We ran r2SCAN on Mg2Ru4SnSb (magnesium ruthenium tin antimonide) [P4/mmm, No. 123] and found that its net magnetic moment μ is 0.00 Bohr magnetons per atom.
We ran PBEsol on intermetallic NdMgAg2 [R-3m, No. 166] (remark: 4f moments left out) and found that its net magnetic moment μ is 0.00 Bohr magnetons per atom.